Calculated properties

- Lu2Si2O7 (C2/m): PBEsol, Reuss's bound at 300 K PBEsol Reuss bulk modulus KR at 300 K 149.1 GPa
- tetragonal LiTiO2 (I4_1/amd, tetragonal): PBEsol, Reuss's bound at 300 K PBEsol Reuss bulk modulus KR at 300 K 165.7 GPa